{"formula": "Cs2GaH4F", "sg": "P4/mmm", "case": "on the lattice of Cs2AlH4F", "xc": "hybrid DFT (HSE06)", "avg. NN distance rNN [Å]": 2.095, "average Ga-site bond length (6 nearest neighbors) [Å]": 1.816}
{"formula": "SbOBr", "sg": "P4/nmm", "case": "on the lattice of AmOBr", "xc": "rev-vdW-DF2", "avg. NN distance rNN [Å]": 2.584, "average Sb-site bond length (4 nearest neighbors) [Å]": 2.296}
{"formula": "CrO8Rb3", "sg": "No. 121", "case": "at the lattice parameters of K3CrO8", "xc": "DFT (PBEsol)", "avg. NN distance rNN [Å]": 1.781, "average distance from the Rb site to its first coordination shell [Å]": 2.882}
{"formula": "Cd5Sn3", "sg": "P4/mmm", "case": "on the lattice of In5Sn3", "xc": "DFT (r2SCAN)", "avg. NN distance rNN [Å]": 3.241, "average Cd-site bond length (12 nearest neighbors) [Å]": 3.351}
{"formula": "Ni3W", "sg": "No. 194", "case": "+3.6% biaxial strain parallel to (11-20), zero out-of-plane strain", "xc": "DFT (r2SCAN)", "avg. NN distance rNN [Å]": 2.507, "minimum first-shell distance around Ni [Å]": 2.495, "d_max from Ni to its first coordination shell [Å]": 2.669}
{"formula": "AuS2Tl", "sg": "No. 63", "case": "at the lattice parameters of KAuS2", "xc": "hybrid DFT (HSE06)", "avg. NN distance rNN [Å]": 2.573, "average Tl-site bond length (8 nearest neighbors) [Å]": 3.417}
{"formula": "CuPt7", "sg": "No. 225", "case": "+3% biaxial strain parallel to (001), zero out-of-plane strain", "xc": "DFT (r2SCAN)", "avg. NN distance rNN [Å]": 2.804, "minimum first-shell distance around Cu [Å]": 2.804, "d_max from Cu to its first coordination shell [Å]": 2.845}
{"formula": "Al3Cu4", "sg": "No. 139", "case": "uniaxial [001] strain of +1%, laterally clamped", "xc": "DFT (r2SCAN)", "avg. NN distance rNN [Å]": 2.528, "minimum first-shell distance around Al [Å]": 2.504, "d_max from Al to its first coordination shell [Å]": 3.100}
{"formula": "BaO3Zr", "sg": "No. 148", "case": "at the lattice parameters of SrZrO3", "xc": "DFT (r2SCAN)", "avg. NN distance rNN [Å]": 2.145, "average Ba-site bond length (6 nearest neighbors) [Å]": 2.622}
{"formula": "CGe4Si3", "sg": "No. 160", "case": "+3% biaxial strain parallel to (11-20), zero out-of-plane strain", "xc": "DFT (r2SCAN)", "avg. NN distance rNN [Å]": 2.248, "minimum first-shell distance around Ge [Å]": 2.270, "d_max from Ge to its first coordination shell [Å]": 2.534}
{"formula": "GdP2Y", "sg": "No. 166", "case": "+2.4% biaxial strain parallel to (0001), zero out-of-plane strain", "xc": "DFT (PBEsol)", "avg. NN distance rNN [Å]": 2.857, "minimum first-shell distance around P [Å]": 2.854, "d_max from P to its first coordination shell [Å]": 2.865}
{"formula": "NW2", "sg": "No. 136", "case": "at the lattice parameters of Ti2N", "xc": "DFT (r2SCAN)", "avg. NN distance rNN [Å]": 1.975, "average W-site bond length (3 nearest neighbors) [Å]": 2.085}
{"formula": "ZrTa2Mo2C5", "sg": "C2/m", "case": "+3% biaxial strain in the (100) plane, other dimensions held", "xc": "DFT (r2SCAN)", "avg. NN distance rNN [Å]": 2.167, "minimum first-shell distance around Zr [Å]": 2.311, "d_max from Zr to its first coordination shell [Å]": 2.358}
{"formula": "Pd2Si2Sr", "sg": "No. 129", "case": "+3.38% shear, axes [001] and [110]", "xc": "DFT (r2SCAN)", "avg. NN distance rNN [Å]": 2.617, "minimum first-shell distance around Sr [Å]": 3.235, "d_max from Sr to its first coordination shell [Å]": 3.792}
{"formula": "CsCl-type AlPd", "case": "+1.6% biaxial strain parallel to (001), zero out-of-plane strain", "xc": "DFT (r2SCAN)", "avg. NN distance rNN [Å]": 2.671, "minimum first-shell distance around Al [Å]": 2.671, "d_max from Al to its first coordination shell [Å]": 2.671}
{"formula": "GeSiO4", "sg": "C2221", "case": "+1.5% biaxial strain in the (010) plane, other dimensions held", "xc": "DFT (PBEsol)", "avg. NN distance rNN [Å]": 1.649, "minimum first-shell distance around O [Å]": 1.630, "d_max from O to its first coordination shell [Å]": 1.743}